Calculated properties

1. Y4La [Cmmm]: DFT-PBEsol ΔHf 0.03 eV atom⁻¹
2. Zn3Sr3SeTeS4 [C2]: DFT-PBEsol ΔHf -1.23 eV atom⁻¹
3. Pt2Te3 [R-3m]: TM near-Fermi-level density of states (DOS, window half-width ≈ 0.2 eV) 0.272 states/eV per atom
4. NbMoCr3C2 [Cm], +2% uniaxial strain along [001]: MGGAC (remark: doubtful: the average over energy may be far from the value at the Fermi level itself, and can even change the other way) near-Fermi-level density of states (DOS, window half-width ≈ 0.2 eV) 0.608 states/eV per atom